DFT results

clean Si(001) 2×1, neutral C atom on Si's site, in-plane supercell area 2.36 nm² | r2SCAN+rVV10 | average carbon–host bond length in the first atomic layer of the surface 1.85 Å | avg. C-host bond length (C in atomic layer 2) 1.98 Å | mean length of the C atom's bonds to the host (in the third atomic layer (between the dimer rows)) 2.02 Å | mean length of the C atom's bonds to the host (in the third atomic layer (under a dimer row)) 1.96 Å | mean length of the C atom's bonds to the host (in the fourth atomic layer (between the dimer rows)) 2.02 Å | mean length of the C atom's bonds to the host (in the fourth atomic layer (under a dimer row)) 1.98 Å
pristine mixed-dimer-terminated InP(001)-2×4, neutral C atom on P's site, in-plane supercell area 2.77 nm² | r2SCAN+rVV10 (remark: a carrier lies partly on the slab's underside; includes a rearrangement of the surface) | average carbon–host bond length in the first atomic layer of the surface 2.20 Å
adsorbate-free c(4×4)β GaAs(001), neutral C atom on As's site, in-plane supercell area 1.28 nm² | r2SCAN+rVV10 | average carbon–host bond length in the first atomic layer of the surface 1.96 Å | mean length of the C atom's bonds to the host (in the second atomic layer (a fourfold site next to two anions)) 2.03 Å | mean length of the C atom's bonds to the host (in the second atomic layer (a threefold site next to one anion)) 1.97 Å | mean length of the C atom's bonds to the host (in the fourth atomic layer) 2.01 Å | mean C-host bond distance (C in the 6th atomic layer) 2.03 Å | mean length of the C atom's bonds to the host (in the eighth atomic layer) 2.03 Å